Calculated properties

r2SCAN+rVV10 gives two-layer bismuth a work of separation of 0.383 J/m2, an in-plane interlayer spring constant per unit area (k_∥) of 39.3 GPa/nm and a vertical distance between the layers' facing surface atoms of 2.659 Å.
r2SCAN+rVV10 gives the orthorhombic BaSiN₂ (010)/α-CaF₂ (110) interface a work of separation of 0.63 J/m2, a shortest film–substrate distance of 2.71 Å and a dipole-induced potential shift at the interface of -0.91 eV.
r2SCAN+rVV10 predicts that the bcc Cs (110)/hexagonal MnBi (101̄0) interface has a work of separation of 0.96 J/m2, a shortest film–substrate distance of 3.71 Å and a contact potential across the interface of -2.21 eV.
r2SCAN+rVV10 predicts that P21/c MoO2(10-1) on Fd-3m LiGa(111) has a work of separation of 1.03 J/m2, a shortest film–substrate distance of 1.82 Å and a contact potential across the interface of 1.62 eV.
r2SCAN+rVV10 predicts that I4/mmm MoSi2(001) on I4/mmm Tb2O2Te(103) (remark: this method failed a lab check: work of separation) has a work of separation of 1.46 J/m2.
r2SCAN+rVV10 predicts that the cubic VH₂ (111)/trigonal Mg₃Nb₆O₁₁ (0001) interface (remark: this method failed a lab check: work of separation) has a work of separation of 1.19 J/m2.
r2SCAN+rVV10 gives CuZn(110) on Ni2Si(100) (Co2Si structure) a work of separation of 3.07 J/m2, a work of adhesion W_ad (at most 2γ_metal) of 3.07 J/m2, an angle of contact of 26 degrees and an interfacial distance of 1.66 Å.
r2SCAN+rVV10 predicts that the C15 PrPt₂ (100)/rhombohedral CdCN₂ (011̄2) interface (remark: this method failed a lab check: work of separation) has a work of separation of 1.63 J/m2.
r2SCAN+rVV10 gives Cmcm SnSe(010) on I4/mcm CsN3(112) a work of separation of 0.32 J/m2, a shortest film–substrate distance of 2.89 Å and a dipole-induced potential shift at the interface of 0.73 eV.
r2SCAN+rVV10 gives Pbcn Mo2C(010) on I4/mmm TiAl3(101) a work of separation of 4.70 J/m2, a shortest film–substrate distance of 1.96 Å and a contact potential across the interface of -0.07 eV.
r2SCAN+rVV10 predicts that Fddd TiGe2(010) on Fm-3m KCl(110) (remark: this method failed a lab check: work of separation) has a work of separation of 0.42 J/m2.
r2SCAN+rVV10 gives the orthorhombic Sr₂Si (001)/trigonal Sm₂O₂S (011̄1) interface a work of separation of 0.64 J/m2, a shortest film–substrate distance of 2.38 Å and a dipole-induced potential shift at the interface of -0.58 eV.
r2SCAN+rVV10 predicts that P-4m2 InGaSb2(100) [zincblende (110)] on Fm-3m CaF2(110) has a work of separation of 0.28 J/m2, a shortest film–substrate distance of 2.18 Å and a dipole-induced potential shift at the interface of 1.80 eV.
r2SCAN+rVV10 gives Na(110) on Ni2Si(101) (Co2Si structure) a work of separation of 1.61 J/m2, a work of adhesion W_ad (at most 2γ_metal) of 0.53 J/m2, an angle of contact of 0 degrees and an interfacial distance of 1.97 Å.
r2SCAN+rVV10 predicts that the TiSi₂ (111) [Fddd]/trigonal Sc₂C (0001) interface has a work of separation of 2.91 J/m2, a shortest film–substrate distance of 2.62 Å and a contact potential across the interface of 0.36 eV.
r2SCAN+rVV10 gives Pnma Ca2Si(001) on P21 Te2O5(100) a work of separation of 4.94 J/m2, a shortest film–substrate distance of 1.66 Å and a dipole-induced potential shift at the interface of -3.07 eV.
r2SCAN+rVV10 gives P63/mmc Ti2GaN(0001) on F-43m BP(110) (remark: this method failed a lab check: work of separation) a work of separation of 4.04 J/m2.
r2SCAN+rVV10 gives CuAu(101) on NbSi2(11−21) (C40 structure) a work of separation of 2.70 J/m2, a work of adhesion W_ad (at most 2γ_metal) of 2.70 J/m2, an angle of contact of 23 degrees and an interfacial distance of 1.87 Å.
Experimentally, Cu on SiC has a work of adhesion of 0.898 J/m² (ceramic, 1408 K, liquid metal with 4.3 at% Si, reaction-bonded SiC, sessile drop contact angle). r2SCAN+rVV10 predicts that a film of Cu (001) on SiC (110) (zinc blende structure) (remark: this method failed its lab check) has a work of separation of 2.94 J/m2, a work of adhesion W_ad (at most 2γ_metal) of 2.94 J/m2 and an angle of contact of 63 degrees.
r2SCAN+rVV10 gives the hexagonal ZnO (112̄0)/orthorhombic InPO₄ (011) interface a work of separation of 1.17 J/m2, a shortest film–substrate distance of 1.93 Å and a dipole-induced potential shift at the interface of -0.49 eV.
r2SCAN+rVV10 predicts that the cubic PtAl (110)/orthorhombic SrZrO₃ (001) interface (remark: this method failed a lab check: work of separation) has a work of separation of 1.97 J/m2.
r2SCAN+rVV10 predicts that the cubic ZnSe (110)/tetragonal Si₃Ge (112) [diamond structure (110)] interface has a work of separation of 1.87 J/m2, a shortest cross-interface distance d_min of 2.34 Å and a dipole-induced energy shift at the interface of -0.32 eV.
r2SCAN+rVV10 gives a film of CuAu (101) on CaF₂ (110) (fluorite type) (remark: this method failed a lab check: a work of adhesion's change between two substrates) a work of separation of 0.48 J/m2, a work of adhesion W_ad (at most 2γ_metal) of 0.48 J/m2 and an angle of contact of 131 degrees.
r2SCAN+rVV10 gives P63/mcm Ti5Si3(0001) on Fd-3m LiZn(111) a work of separation of 2.70 J/m2, a shortest film–substrate distance of 2.50 Å and a contact potential across the interface of -0.06 eV.